Simulation summary

We ran rev-vdW-DF2 on SiHCl3(ads) → SiCl3(ads) + H(ads) on WSi2(112) (tetragonal, Si termination, F precoverage 14.5 nm⁻²) (1.24 nm² surface supercell) (remark: the layer has a lower arrangement that the search missed; the surface itself rearranges; counts from the reactant's rearranged layer; may include a further rebuilding of the surface; the barrier may be too low, as DFT didn't follow the whole path) and found that its Si-H bond length in the transition state (breaking bond) is 2.45 Å, its magnitude of the TS imaginary frequency with the slab atoms held fixed is 819 cm^-1, its total net Bader charge of the adsorbed species in the TS geometry is -0.23 e and its zero-point energy contribution to the forward activation barrier is -0.10 eV.
When an extra F atom in amorphous Cu50Ta50 (in one cell, at the highest saddle of the easiest endless path, with nearby atoms Cu 2.04, Ta 2.07, Ta 2.17, Cu 2.25 Å away) is calculated with r2SCAN (remark: a learned potential made the glass; no mode is imaginary here, as the unstable one also moves the host), the frequency of the lowest of three localized F vibrations with the host held fixed is 118 cm^-1, the F vibrational frequency (host atoms fixed, middle of three modes) is 290 cm^-1 and the F vib. freq. (highest of 3, fixed host) is 428 cm^-1.
We ran r2SCAN+rVV10 on the band of the bend of OH bonded to Si (mixed with the motion of the slab's own bonds; the lower in wavenumber of 2 such; one mode per cell) at the reacting site before the step O-H* + SiH2I2 → O-SiH2I* + HI on amorphous SiO2 slab bearing 4.1 OH per square nanometer of surface (1.5 nm² supercell) (remark: one small patch, and a learned potential made the glass; less sure, as it couples to atoms that were held) and found that its participation of the named motion in the band is 70 %.
When the second transition state in the aqueous oxidation of the Ge-Si bond of Ge(OH)3-SiH3 (a cluster model of SiGe) by H2O2 with HCl (3 further explicit waters, etchant at 1 mol/L, its parts already together, multistep oxidation; at this point: Si-O forms and 2 H transfers) is calculated with ωB97M-V/SMD//B3LYP-D4, the IAO-derived charge of the germanium center is 0.87 e and the IAO partial charge of the leaving silicon atom is 1.00 e.
When the recoil ejection of HfS from the surface of initially clean monoclinic HfO2(-111) with 5.3 S per nm² substituted for O (single trajectory, E_recoil = 19.02 eV, HfS with its bridging ligands kicked collectively along the outward normal, 3 Hf–O + 2 Hf–S + 1 S–Hf bonds to the surface, Hf depth 1.44 Å below the top atom, cell area 1.31 nm², 0 K, leaving fragment = kicked atoms + ligands still attached − any lost) is calculated with r2SCAN molecular dynamics (remark: may be off, as the trajectory didn't conserve energy well), the rise of the departing fragment at 111.06 fs is 3.54 Å, the rise of the departing fragment at 135.06 fs is 4.03 Å, the rise of the departing fragment at 168.06 fs is 4.53 Å, the rise of the departing fragment at 216.06 fs is 5.00 Å, the rise of the departing fragment at 274.77 fs is 5.53 Å and the rise of the departing fragment at 334.42 fs is 6.02 Å.
When MoO2Cl2 adsorbed on GaAs(100)-(2×2), ending in As-S pairs (coverage 0.78 per nm², intact) is calculated with HSE06-D3//r2SCAN+rVV10 (remark: not checked against measurements), the adsorbate binding energy Eb (more negative = stronger binding) is -1.06 eV.
We ran HSE06//r2SCAN+rVV10 on one Ag atom adsorbed on Si(111) with each topmost Si atom capped by a single F (remark: the same calculation in r2SCAN+rVV10 missed its lab check on barriers; an idealized termination) and found that its Ed (hopping, easiest direction) is 0.108 eV.
When HCl dissociation (HCl* → Cl* + H*) on Al/Rh-terminated RhAl(110) carrying 8.9 preadsorbed O per square nanometre (1.01 nm² surface supercell) is calculated with optB88-vdW//rev-vdW-DF2 (remark: not checked against measurements; the surface itself rearranges; an adsorbed state may be short-lived; only a state on top of the layer, and a chemisorbed one may have been missed; may include a further rebuilding of the surface), the reaction energy for separately adsorbed reactants and products is -1.22 eV.
When C on Si's site with added F near the interface of nitrided SiO2 on the polar faces of 4H-SiC (3.2 Å deep on the 4H-SiC side of interface 1, nitrided SiO2/Si-face 4H-SiC(0001)) is calculated with TASK (remark: one site in one model; shallow levels aren't counted; the passivant doesn't stay bonded at the defect), the lowest-formation-energy charge state with the Fermi level at the valence band edge of 4H-SiC is 1 e and the equilibrium charge state at EF = EC in 4H-SiC is -1 e.
We ran rev-vdW-DF2 on the dissociation of adsorbed SiH2I2 into adsorbed SiH2I and adsorbed I on the Si-terminated (011) surface of PtSi (b < a < c setting) precovered with 5.1 F per nm² (1.58 nm² surface supercell) (remark: this method missed its lab check on clean surfaces' barriers; the barrier may be too high, as the path starts above the reactants' lowest state; the surface itself rearranges; the layer rearranges into a higher form than its reference, and a lower one may exist) and found that its activation energy of the reverse reaction from the separately adsorbed products is 1.11 eV and its transition-state energy relative to the gas-phase reactant is 0.61 eV.
We ran PBE0-D3(BJ) on r2SCAN+rVV10 geometries on the reaction Si-O + H2 → Si-H + H-O of one molecule with one Si-O bond in a-Zn2SiO4 (attack on Si with 4 O ligands, at one bond of length 1.6 Å selected for a low TS, leaving O attached to 1 Si and 1 Zn at 109° relative to the bond) (remark: a learned potential made the glass; reducing the cations instead may be far more favourable) and found that its calculated HOMO–LUMO gap of the product cell at Γ is 5.00 eV.
We ran r2SCAN on a Ga atom (neighbours O at 1.93, 1.94, 1.99 and 2.11 Å; H at 1.55 Å; nearest metal Ga at 2.83 Å; 1.55 Å from the defect) at interstitial H (charge -1; as H on metal; nearest metals Ga at 1.5 Å, Zn at 2.1 Å, Ga at 2.7 Å, Zn at 2.9 Å and Ga at 3.1 Å) in amorphous Ga-Zn mixed oxide with a molar Ga-to-Zn ratio of 1:1 (remark: not checked against measurements; a learned potential made the glass; usually not the lowest form at this charge; without the cell's charged background, about 0.2 eV higher per unit of positive charge; with the core hole its sign may differ) and found that its Ga 1s XPS binding energy shift (initial-state approximation) referenced to the mean of all Ga sites in the defect-free film is -0.23 eV and its initial-state gallium 1s core-electron binding energy minus that of the same atom without the defect is -0.56 eV.
We ran r2SCAN + T-matrix and Boltzmann transport on substitutional ruthenium on the silicon site in 4H-carborundum (space group P6_3mc, No. 186) (4H polytype, Si(h) site, q = +1, 1 unpaired electron, no phonon-carrier scattering, directionally averaged) (remark: this method missed its lab check on dopants that give free carriers; the defect's scattering is probably a little low; leaves out scattering by the defect's spin or reorientation; rough, as it's largely extrapolated to long waves; rough, as its electronic state depends on the k-points; sensitive to a small gap between the defect's levels) and found that its lattice part of the thermal conductivity at 300 K with 1 × 10²¹ defects per cm³ is 61.1 W/m-K.
When the polar Pca2₁ phase of Hf0.5Zr0.5O2 with 6.25 cat.% Li and compensating vacancies on 4.69% of O sites (stress-free, one Hf15Zr15Li2O61 SQS, homogeneous ferroelectric reversal along the tetragonal-mediated path) is calculated with r2SCAN+rVV10 (remark: not checked against measurements; the polar phase is strongly distorted), the switching barrier Eb is 16.5 meV per formula unit, the total energy change on polarization reversal with the dopant configuration frozen is 12.0 meV per formula unit and the spontaneous polarization Ps (half the switched charge along c) is 37.2 μC/cm².
We ran HSE06 on a pair made of substitutional gallium on the hafnium site and substitutional nitrogen on the oxygen site in ordered Hf0.5Zr0.5O2 (space group Pc, No. 7) (polar orthorhombic phase, Hf and Zr in alternate (001) planes, charge +3, spin 1/2, on the O site with 1 Hf and 2 Zr at a mean 2.11 Å, about C1 symmetry, nucleus: O with 1 N at 1.35 Å, 1 Hf at 2.16 Å and 1 Zr at 2.36 Å, 1.35 Å from the atom with the most spin) and found that its Fermi contact hyperfine coupling a_iso of ¹⁷O is -9.76 MHz, its ¹⁷O anisotropic HFCC A_aniso (A∥ = A_iso + 2A_aniso) is -21.3 MHz, its ¹⁷O quadrupolar coupling constant CQ is -13.0 MHz, its asymmetry parameter of the electric-field-gradient (EFG) tensor is 0.54, its integrated spin magnetization in the atom's Voronoi volume is 0.111 electrons and its atomic s spin population ρs (PAW sphere) is 0.002 electrons.
When a pair made of substitutional sodium on the magnesium site and substitutional titanium on the magnesium site in magnesium monoxide (MgO) (energetically preferred configuration in each charge state) is calculated with HSE06 (remark: not checked against measurements), the donor level (+/0) above Ev is 3.50 eV, the d(ET − EV)/dp, +1/0 level is 3 meV/GPa and the pressure coefficient of the energy separation from the (+1/0) level up to the CBM is 61 meV/GPa.
When the Pd_Cu defect 1.0 Å beneath the Al-terminated (001) surface of θ-CuAl2 is calculated with RPBE on rescaled rev-vdW-DF2 geometries (remark: the same calculation in rev-vdW-DF2 missed its lab check on pure metals), the ΔE_sub (Pd from Pd(s), Cu to Cu(s)) is -1.38 eV and the energy of the impurity at this site relative to the same kind of site 3.5 Å deep (negative means more stable here) is -0.16 eV.
We ran RPBE on r2SCAN+rVV10 geometries on tetragonal (P4mm) PbTiO3(001) sandwiched between RuO2-terminated SrRuO3(001) electrodes under short-circuit conditions (t = 17 cation planes, PbO termination, cubic SrRuO3 perovskite electrodes at the film's in-plane lattice constant, abrupt monodomain slab, complete Ca substitution of the film's top terminal cation plane) (remark: not checked against measurements; sensitive to spin; a band edge is near the Fermi level in r2SCAN+rVV10, so carriers may spill into the film) and found that its shift in the average of the top and bottom electron barriers on switching the polarization from down to up is -0.13 eV.
We ran r2SCAN ΔSCF on r2SCAN+rVV10 geometries on a C atom (bonded to 3 H and C; one of 3 alike) of intact adsorbed tBuNH2 on bare (111)-oriented rhodium surface (θ = 1.01 nm⁻²) (remark: not checked against measurements) and found that its core-level C 1s binding-energy shift (relative to C bonded to 3 H and C in gaseous tBuNH2, after adding the adsorbate-free surface's work function) is -0.65 eV, its initial-state part of the C 1s shift (relative to C bonded to 3 H and C in gaseous tBuNH2, after adding the adsorbate-free surface's work function) is 1.61 eV and its final-state (screening) part of the C 1s shift (relative to C bonded to 3 H and C in gaseous tBuNH2, after adding the adsorbate-free surface's work function) is -2.26 eV.
We ran r2SCAN with HSE06 band edges on substitutional potassium on the cerium site in fluorite ceric oxide (remark: r2SCAN misplaces the host's 4f levels; the host's gap may be too narrow; the carriers probably lie mostly on the host's atoms) and found that its transition level (+/-) above Ev is 1.09 eV, its transition level (+/-) below Ec is 2.54 eV, its transition level (-/3-) above Ev is 1.18 eV and its transition level (-/3-) below Ec is 2.45 eV.
We ran rev-vdW-DF2 on the reaction Al(EtCp)* → Al* + (EtCp)* on Al-terminated Ni2Al3(10-11) (remark: DFT didn't follow the whole path) and found that its Al-C bond length in the transition state (breaking bond) is 2.87 Å, its magnitude of the TS imaginary frequency with the slab atoms held fixed is 65 cm^-1, its total net Bader charge of the adsorbed species in the TS geometry is -1.79 e and its zero-point energy contribution to the forward activation barrier is -0.08 eV.
We ran r2SCAN on rhodium monosilicide (RhSi) (space group P2_13, No. 198) (B20 structure, (001)[100] shear, other stresses relaxed) and found that its strain energy at 1.4% shear strain is 0.8 meV atom⁻¹, its strain energy at 3.5% shear strain is 5.0 meV atom⁻¹, its strain energy at 7% shear strain is 19.8 meV atom⁻¹, its strain energy at 10.5% shear strain is 43.5 meV atom⁻¹, its strain energy at 14% shear strain is 74.3 meV atom⁻¹ and its strain energy at 15.8% shear strain is 91.2 meV atom⁻¹.
We ran r2SCAN molecular dynamics on the N PKA in boron nitride (BN) (hexagonal BN structure, bonded to 3 B, 192-atom cell at 0 K, at r2SCAN+rVV10's lattice, kicked about 3° off [11-20], 33° from pointing at a bonded neighbour, on a line that passes 0.1 Å from the N atom 2.5 Å ahead) (remark: not checked against measurements; from the kinematics of one head-on collision with a free atom) and found that its E_min of H ions to transfer Ed (any surviving defect) is 124 eV, its E_min of He ions to transfer Ed (any surviving defect) is 45.0 eV, its E_min of B ions to transfer Ed (any surviving defect) is 31.6 eV, its E_min of F ions to transfer Ed (any surviving defect) is 31.8 eV, its E_min of Ar ions to transfer Ed (any surviving defect) is 40.5 eV and its E_min of As ions to transfer Ed (any surviving defect) is 58.6 eV.
We ran r2SCAN on interstitial H near the interface of amorphous SiO2 on β-Ga2O3(-201) (1.5 Å into the amorphous SiO2 from interface 2, bonded to 1 O at charge +1, bonded to 1 Ga at charge -1) (remark: one site in one model; a metastable level in HSE06; the H stays a proton, with its electrons on the stack's own atoms; the same calculation in HSE06 missed its lab check) and found that its (0/-1) charge-state transition level above the valence-band edge of β-Ga2O3 is 1.94 eV.